3C-SiC (F-43m), Ga on Si's site, charge -1, no free-carrier scattering, 1e20 defects/cm³ by r2SCAN + T-matrix and Boltzmann transport (remark: this method missed its lab check on dopants that give free carriers; the defect's scattering is probably a little low; may not be converged in the phonon mesh) => lattice thermal conductivity at 300 K (free paths limited by boundaries to 20 nm) 30.8 W/(m K), lattice thermal conductivity at 300 K (free paths limited by boundaries to 100 nm) 68.8 W/(m K), lattice thermal conductivity at 300 K (free paths limited by boundaries to 1000 nm) 120 W/(m K)
zinc-blende AlSb, aluminum vacancies, charge -3, no free-carrier scattering by PBEsol (partly with r2SCAN force constants) + T-matrix and Boltzmann transport (remark: the same calculation in r2SCAN missed its lab check on dopants that give free carriers; the defect's scattering is probably a little low; the change in the bonds probably reaches beyond the atoms calculated; from a small supercell, whose images affect the defect strongly; a lower structure may have been missed; this charge state may not be the stable one) => lattice thermal conductivity at 300 K (1e17 defects/cm³) 40.6 W/(m K), lattice thermal conductivity at 300 K (1e18 defects/cm³) 39.2 W/(m K), lattice thermal conductivity at 300 K (1e19 defects/cm³) 31.0 W/(m K), lattice thermal conductivity at 300 K (1e20 defects/cm³) 14.7 W/(m K), lattice thermal conductivity at 300 K (1e21 defects/cm³) 5.15 W/(m K)
zinc-blende BP, Al_{i} center, charge +3, no free-carrier scattering by PBEsol (partly with r2SCAN force constants) + T-matrix and Boltzmann transport (remark: the same calculation in r2SCAN missed its lab check on dopants that give free carriers; from a small supercell, whose images affect the defect strongly) => lattice thermal conductivity at 300 K (1e17 defects/cm³) 495 W/(m K), lattice thermal conductivity at 300 K (1e18 defects/cm³) 486 W/(m K), lattice thermal conductivity at 300 K (1e19 defects/cm³) 422 W/(m K), lattice thermal conductivity at 300 K (1e20 defects/cm³) 241 W/(m K), lattice thermal conductivity at 300 K (1e21 defects/cm³) 96.9 W/(m K)
sapphire (Al2O3), Na_{i} center, charge +1, no free-carrier scattering, 1e20 defects/cm³, averaged over directions by PBEsol (partly with r2SCAN force constants) + T-matrix and Boltzmann transport (remark: the same calculation in r2SCAN missed its lab check on dopants that give free carriers; the defect's scattering is probably a little low) => lattice thermal conductivity at 300 K (free paths limited by boundaries to 20 nm) 10.9 W/(m K), lattice thermal conductivity at 300 K (free paths limited by boundaries to 100 nm) 17.8 W/(m K), lattice thermal conductivity at 300 K (free paths limited by boundaries to 1000 nm) 26.5 W/(m K)
β-Si3N4 (P63/m), nitrogen vacancies, 6h N site, charge +1, no free-carrier scattering, 1e20 defects/cm³, averaged over directions by PBEsol (partly with r2SCAN force constants) + T-matrix and Boltzmann transport (remark: the same calculation in r2SCAN missed its lab check on dopants that give free carriers; the defect's scattering is probably a little low; this method makes the pure crystal's conductivity far too high; a lower structure may have been missed; this charge state may not be the stable one) => lattice thermal conductivity at 300 K (free paths limited by boundaries to 20 nm) 17.2 W/(m K), lattice thermal conductivity at 300 K (free paths limited by boundaries to 100 nm) 31.5 W/(m K), lattice thermal conductivity at 300 K (free paths limited by boundaries to 1000 nm) 48.8 W/(m K)
wurtzite AlN (P63mc), Er_{Al} center, neutral, 1e20 defects/cm³, averaged over directions by r2SCAN + T-matrix and Boltzmann transport (remark: this method missed its lab check) => lattice thermal conductivity at 300 K (free paths limited by boundaries to 20 nm) 29.1 W/(m K), lattice thermal conductivity at 300 K (free paths limited by boundaries to 100 nm) 58.7 W/(m K), lattice thermal conductivity at 300 K (free paths limited by boundaries to 1000 nm) 84.5 W/(m K)
zinc-blende GaAs, Si_{i} center, charge +2, no free-carrier scattering, 1e20 defects/cm³ by r2SCAN + T-matrix and Boltzmann transport (remark: this method missed its lab check on dopants that give free carriers; the defect's scattering is probably a little low) => lattice thermal conductivity at 300 K (with only the defect's force-constant change, as if it had no mass) 28.1 W/(m K)
cubic C (Fd-3m), Zr_{C} center, neutral, 1e20 defects/cm³ by HSE06 (partly with r2SCAN force constants) + T-matrix and Boltzmann transport (remark: the same calculation in r2SCAN missed its lab check; from a small supercell, whose images affect the defect strongly) => lattice thermal conductivity at 300 K (with only the defect's mass change) 610 W/(m K), lattice thermal conductivity at 300 K (with only the defect's force-constant change) 799 W/(m K)
rhombohedral ZnInGaO4 (R3m), Ge_{Ga} center, ordered model, charge +1, no free-carrier scattering, averaged over directions by PBEsol (partly with r2SCAN force constants) + T-matrix and Boltzmann transport (remark: the same calculation in r2SCAN missed its lab check on dopants that give free carriers; the defect's scattering is probably a little low; the real, disordered material conducts heat much less well) => lattice thermal conductivity at 300 K (1e17 defects/cm³) 23.2 W/(m K), lattice thermal conductivity at 300 K (1e18 defects/cm³) 23.2 W/(m K), lattice thermal conductivity at 300 K (1e19 defects/cm³) 23.2 W/(m K), lattice thermal conductivity at 300 K (1e20 defects/cm³) 22.8 W/(m K), lattice thermal conductivity at 300 K (1e21 defects/cm³) 20.1 W/(m K)
beta-Ga2O3 (C2/m), N on O's site, threefold (two tetrahedral Ga neighbors) O site, charge +1, N relaxed off the site, no free-carrier scattering, averaged over directions by r2SCAN + T-matrix and Boltzmann transport (remark: this method missed its lab check on dopants that give free carriers; the defect's scattering is probably a little low) => lattice thermal conductivity at 300 K (1e17 defects/cm³) 18.7 W/(m K), lattice thermal conductivity at 300 K (1e18 defects/cm³) 18.7 W/(m K), lattice thermal conductivity at 300 K (1e19 defects/cm³) 18.5 W/(m K), lattice thermal conductivity at 300 K (1e20 defects/cm³) 16.7 W/(m K), lattice thermal conductivity at 300 K (1e21 defects/cm³) 11.2 W/(m K)
zinc-blende InAs (F-43m), C on As's site, charge -1, no free-carrier scattering, 1e20 defects/cm³ by PBEsol (partly with r2SCAN force constants) + T-matrix and Boltzmann transport (remark: the same calculation in r2SCAN missed its lab check on dopants that give free carriers; the defect's scattering is probably a little low; the host's gap nearly or wholly closes in this functional) => lattice thermal conductivity at 300 K (with only the defect's force-constant change) 16.2 W/(m K)
zinc-blende InP (F-43m), vacancy on In's site, charge -3, no free-carrier scattering by r2SCAN + T-matrix and Boltzmann transport (remark: this method missed its lab check on dopants that give free carriers; the defect's scattering is probably a little low; the change in the bonds probably reaches beyond the atoms calculated; a lower structure may have been missed; this charge state may not be the stable one) => lattice thermal conductivity at 300 K (1e17 defects/cm³) 63.5 W/(m K), lattice thermal conductivity at 300 K (1e18 defects/cm³) 58.2 W/(m K), lattice thermal conductivity at 300 K (1e19 defects/cm³) 37.8 W/(m K), lattice thermal conductivity at 300 K (1e20 defects/cm³) 15.7 W/(m K)